GAM run on TaNbAu8Ag2 (P4/mmm), superlattice, 2/2 stacking finished: E_form = 0.0 eV per atom
r²SCAN run on delafossite AgScO2 (R-3m) finished: E_form = -2.5 eV per atom
MS0 run on LiYbAg2SbP (P-3m1), superlattice, 2/2 stacking (remark: doubtful: it includes the strain energy of another functional's geometry) finished: E_form = -0.5 eV per atom
HSE06 run on Ti6SnGeN2 (C2/m), 2 + 2 superlattice finished: E_form = -1.1 eV per atom
HSE06 run on K2AlInSb2 (P2/m), superlattice, 2/2 stacking finished: E_form = -0.4 eV per atom
r²SCAN run on fergusonite YNbO4 (C2/c) finished: E_form = -3.5 eV per atom
r²SCAN run on HfSc2Cu (P4/mmm) finished: E_form = -0.1 eV per atom
r²SCAN run on ZrNi2Si2 (I4/mmm) finished: E_form = -0.9 eV per atom